Formula  System  Functional  Remark  Result
gas-phase ligand exchange Si(CH3)3(N(CH3)2) + AlH3 → SiH(CH3)3 + AlH2(N(CH3)2)  -  PW6B95-D3(BJ)//ωB97X-D3(BJ)  not checked against measurements  298 K reaction enthalpy -45.9 kJ mol⁻¹
the gas-phase reaction Be(NEtMe)2 → BeH(NEtMe) + MeN=CHMe  -  PBE0-D3(BJ)  not checked against measurements  ΔH_298K for the reaction 180.4 kJ mol⁻¹; reaction entropy at a temperature of 298 K and a pressure of 1 bar 175 J/(mol K)
the gas-phase reaction AlH2(Me-amd) → AlH(CH3NC(CH2)NCH3) + H2  Me-amd: N,N'-dimethylacetamidinate  ωB97M-V//PBE0-D3(BJ)  this method missed its lab check  ΔH_298K of reaction 156.6 kJ mol⁻¹
gas-phase reaction Ru(acac)3 → Ru(acac)2 + acac  acac: acetylacetonate  rev-vdW-DF2//PBE0-D3(BJ)  not checked against measurements  ΔH_298K of reaction 336.6 kJ mol⁻¹
gas-phase reaction MgCp2 + NH3 → MgCp(NH2) + CpH  -  ωB97M-V//PBE0-D3(BJ)  not checked against measurements  ΔH_298K for the reaction 96.2 kJ mol⁻¹; ΔG (298 K, 1 bar) 78 kJ mol⁻¹; ΔG (500 K, 1 bar) 64 kJ mol⁻¹; ΔG (700 K, 1 bar) 51 kJ mol⁻¹
vapor-phase N$_{2}$H$_{4}$ addition to MoO$_{2}$F$_{2}$ producing MoO(NH$_{2}$NH)(OH)F$_{2}$  -  ωB97M-V//ωB97X-D3(BJ)  not checked against measurements  298 K reaction enthalpy -52.4 kJ mol⁻¹; reaction Gibbs energy Δ$_{r}$G at 100 °C and 1 bar 13.5 kJ mol⁻¹; reaction Gibbs energy Δ$_{r}$G at 200 °C and 1 bar 31.0 kJ mol⁻¹; reaction Gibbs energy Δ$_{r}$G at 300 °C and 1 bar 48.2 kJ mol⁻¹; reaction Gibbs energy Δ$_{r}$G at 400 °C and 1 bar 65.0 kJ mol⁻¹
the gas-phase reaction BMe3 + H2O → BMe2(OH) + CH4  -  ωB97M-V//PBE0-D3(BJ)  -  ΔH_298K for the reaction -134.8 kJ mol⁻¹; ΔG (298 K, 1 bar) -131 kJ mol⁻¹; ΔG (500 K, 1 bar) -129 kJ mol⁻¹; ΔG (700 K, 1 bar) -126 kJ mol⁻¹
the gas-phase reaction Sc(Me-amd)Cp2 → Sc(CH3)Cp2 + CH3NCNCH3  Me-amd: N,N'-dimethylacetamidinate  rev-vdW-DF2//PBE0-D3(BJ)  not checked against measurements  ΔH_298K of reaction 283.0 kJ mol⁻¹
gas-phase abstraction pathway from BCl$_{3}$ + SiCl$_{3}$ to BCl$_{2}$ + SiCl$_{4}$  -  PW6B95-D3(BJ)//ωB97X-D3(BJ)  -  298 K reaction enthalpy 43.9 kJ mol⁻¹
gas-phase formation of RhI(PF3)2 and HCl from RhCl(PF3)2 and HI by protonolysis  -  PBE0-D3(BJ)//ωB97X-D3(BJ)  the same calculation in ωB97M-V missed its lab check on transition metals' reaction enthalpies  298 K reaction enthalpy -36.7 kJ mol⁻¹
gas-phase reaction HfCpCl3 + Si(OH)(OSiH3)3 → Hf(OSi(OSiH3)3)CpCl2 + HCl  second reactant: a molecular model of a lone silanol; surface modeled: silica  PW6B95-D3(BJ)//ωB97X-D3(BJ)  not checked against measurements  298 K reaction enthalpy -12.5 kJ mol⁻¹
the gas-phase protolysis Si(CH3)3(N(CH3)2) + HCl → SiCl(CH3)3 + HN(CH3)2  -  ωB97M-V//ωB97X-D3(BJ)  -  298 K reaction enthalpy -55.1 kJ mol⁻¹; reaction Gibbs energy Δ$_{r}$G at 100 °C and 1 bar -61.3 kJ mol⁻¹; reaction Gibbs energy Δ$_{r}$G at 200 °C and 1 bar -63.2 kJ mol⁻¹; reaction Gibbs energy Δ$_{r}$G at 300 °C and 1 bar -65.1 kJ mol⁻¹; reaction Gibbs energy Δ$_{r}$G at 400 °C and 1 bar -66.9 kJ mol⁻¹